DFT results

F6MoSn (C2/m) by r2SCAN+U and HSE06 (remark: has imaginary modes) => largest ω_LO among the polar modes 632 cm⁻¹
La2O7Zr2 (C2/m) by DFT (r2SCAN) => largest ω_LO among the polar modes 832 cm⁻¹
LiSn(NH2)3 (P21/c) by r2SCAN and r2SCAN+rVV10 => largest ω_LO among the polar modes 3559 cm⁻¹
Ba2MnO6Ta (I4/mmm) by r2SCAN+U and HSE06 => largest ω_LO among the polar modes 736 cm⁻¹
N3Sr2Ta (C2/c) by DFT (r2SCAN) => largest ω_LO among the polar modes 966 cm⁻¹
Cl2CoH6N2 (C2/m) by r2SCAN+U+rVV10 and HSE06 => largest ω_LO among the polar modes 3524 cm⁻¹
Ca3Ta2O8 (C2/c) by DFT (r2SCAN) => largest ω_LO among the polar modes 789 cm⁻¹
KLiBeF4 (P63) by DFT (r2SCAN) => largest ω_LO among the polar modes 905 cm⁻¹
NaNi(SO4)F·2H2O (P2_1/m) by r2SCAN+U and HSE06 => largest ω_LO among the polar modes 3634 cm⁻¹
Gd2MoO6 (I4_1/acd) by r2SCAN and HSE06 => largest ω_LO among the polar modes 921 cm⁻¹
B3H12Y (Fm-3c) by DFT (r2SCAN) => largest ω_LO among the polar modes 2423 cm⁻¹
Ag2F6Ti (P-31m) by DFT (r2SCAN) (remark: has imaginary modes) => largest ω_LO among the polar modes 668 cm⁻¹
EuO2Rb (R-3m) by PBEsol+U => largest ω_LO among the polar modes 481 cm⁻¹
ScAsS3 (Pnma) by r2SCAN and r2SCAN+rVV10 => largest ω_LO among the polar modes 389 cm⁻¹
CdBeSe2 (Cm) by DFT (r2SCAN) => largest ω_LO among the polar modes 516 cm⁻¹
SiNF (Pmn21) by r2SCAN and r2SCAN+rVV10 => largest ω_LO among the polar modes 1159 cm⁻¹
Sc3CrO6 (R-3) by r2SCAN+U and HSE06 => largest ω_LO among the polar modes 756 cm⁻¹
LaP3Si (P2_1/c) by DFT (r2SCAN) => largest ω_LO among the polar modes 517 cm⁻¹
t-O2Zr by DFT (r2SCAN) => largest ω_LO among the polar modes 745 cm⁻¹; vs lab value: O2Zr (fluorite, Fm-3m): zone-centre LO phonon 680 cm⁻¹
SmTe2Tl (R-3m) by r2SCAN and r2SCAN+rVV10 => largest ω_LO among the polar modes 161 cm⁻¹
F2Ra (Fm-3m) by DFT (r2SCAN) => largest ω_LO among the polar modes 313 cm⁻¹
Th2S3-type O3Ti2 by r2SCAN+U and HSE06 => largest ω_LO among the polar modes 694 cm⁻¹
Hg3S4Zn (P-43m) by r2SCAN and r2SCAN+rVV10 => largest ω_LO among the polar modes 294 cm⁻¹
Mg2O7Ta2 (P-1) by DFT (r2SCAN) => largest ω_LO among the polar modes 950 cm⁻¹
LaYO3 (P21/m) by DFT (r2SCAN) => largest ω_LO among the polar modes 610 cm⁻¹
B2MnO6Sr (R-3) by r2SCAN+U and HSE06 => largest ω_LO among the polar modes 1379 cm⁻¹
Bi4Ni4Zr3 (I-42m) by DFT (r2SCAN) => largest ω_LO among the polar modes 239 cm⁻¹
Ga4O7Sr (C2/c) by DFT (r2SCAN) => largest ω_LO among the polar modes 854 cm⁻¹
Sr4N2S (Cmcm) by DFT (r2SCAN) => largest ω_LO among the polar modes 458 cm⁻¹
InGa3N4 (P-43m) by DFT (r2SCAN) => largest ω_LO among the polar modes 688 cm⁻¹
La4MgTi3O12 (P-1) by r2SCAN+U and HSE06 => largest ω_LO among the polar modes 691 cm⁻¹
AuSiAs (C2) by DFT (r2SCAN) => largest ω_LO among the polar modes 434 cm⁻¹